DFT results

[DFT-r2SCAN] hafnium zirconium tin nitride Hf2ZrSnN in Cmcm, No. 63: 450 nm reflectance = 41 %, 550 nm reflectance = 47 %, 633 nm reflectance = 51 %, 650 nm reflectance = 52 %
[DFT-HSE06] cesium palladium telluride CsPd2Te3 in P-3m1, No. 164: calculated electronic band gap = 0.75 eV